DFT (r2SCAN) run on ScAl7N8 in Cm, No. 8, Li interstitial (Li_i), ordered alloy finished: net atomic charge of Li from Bader analysis, defect charge state +1 = 0.83 e
DFT (r2SCAN) run on zircon (ZrSiO4), Li substitutional on Zr (LiZr) finished: net atomic charge of Li from Bader analysis, defect charge state 0 = 0.91 e, net atomic charge of Li from Bader analysis, defect charge state -1 = 0.92 e, net atomic charge of Li from Bader analysis, defect charge state -3 = 0.93 e
r2SCAN+rVV10 run on (100) LiF, top Li atom (originally bonded to 5 F) carrying 1 THF, periodic surface cell, 1.18 nm² in area finished: q_Bader(Li) = 0.92 e, total Bader charge of the ligands = -0.01 e, outward displacement of the Li atom = 0.25 Å, shortest bond distance from the Li atom to the surface = 2.01 Å, N_b(Li–surface), remaining = 5
DFT (r2SCAN) run on ceria (CeO2) in Fm-3m, Li on Ce's site (remark: this charge state isn't settled) finished: net atomic charge of Li from Bader analysis, defect charge state +3 = 0.91 e
DFT (r2SCAN) run on Al8SbAs7 in F-43m, No. 216, Li substitutional on Al (LiAl), ordered alloy, 16e, As×4 at 2.48 Å on average finished: net atomic charge of Li from Bader analysis, defect charge state -2 = 0.86 e